{"formula": "Mn2Fe3Pd3Ni2", "sg": "P4mm, #99", "case": "(110) facet, 7.6-Å-thick slab", "xc": "HSEsol", "remark": "not the ground state", "work function Φ [eV]": 4.3}
{"formula": "CaMg5Sc4", "sg": "P4/mmm, #123", "case": "lutetium on the scandium site (Lu_Sc) (next to 8 Mg and 6 Sc), 1/16 substitution", "xc": "r2SCAN", "energy of substitution [eV]": 0.0}
{"formula": "YO2", "sg": "C2/m", "case": "(010) surface, 3.7 Å film", "xc": "HSE06", "γ_surf [J/m²]": 1.2}
{"formula": "PdNi", "sg": "P3m1", "xc": "SevenNet-l3i5 (machine-learned potential)", "cell volume per atom [Å³/atom]": 14}
{"formula": "AgAs2", "sg": "P21/c, #14", "case": "(110) facet, 11.9-Å-thick slab", "xc": "PBEsol", "γ_surf [J/m²]": 0.6}
{"formula": "Si8Ge3Sn5", "sg": "P1", "xc": "HSE06", "calculated largest energy gap near the Fermi level [eV]": 0.630, "calculated HOMO-LUMO energy gap ΔE_HL [eV]": 0.630}
{"formula": "In2NAs", "sg": "P1", "case": "neutral N vacancy (site 3 of 3), 24-atom cell", "xc": "r2SCAN", "average outward breathing displacement of the defect's nearest neighbours [Å]": -0.067, "greatest distance moved by any host atom [Å]": 0.578}
{"formula": "Cd3Zn3STe5", "sg": "P1, #1", "xc": "rev-vdW-DF2", "calculated largest energy gap near the Fermi level [eV]": 0.465, "calculated HOMO-LUMO energy gap ΔE_HL [eV]": 0.465}
{"formula": "Ba2Ag2S2Se", "sg": "C2/m, #12", "xc": "r2SCAN", "harmonic mean of the directional hole effective masses [m₀]": 0.864}
{"formula": "Fe2Co", "sg": "I4/mmm, #139", "case": "(110) facet, 7.9-Å-thick slab", "xc": "HSE06", "remark": "doubtful: the cells may be in different spin or electronic states, so their differences needn't come from the stated change", "magnetic moment per atom [Bohr magnetons per atom]": 2.6}
{"formula": "Ti4CO5", "sg": "P-1, #2", "xc": "PBEsol+DMFT", "largest lasting magnetic moment of any d shell in the paramagnetic regime [μ_B]": 0.112, "maximum short-time (τ = 0) d-shell moment [μ_B]": 1.390}
{"formula": "TaOI2", "sg": "C2/m, #12", "case": "sheet, 1-layer", "xc": "PET-MAD-S 1.6+D3(BJ) (machine-learned potential)", "cleavage energy E_cl [J/m²]": 0.3}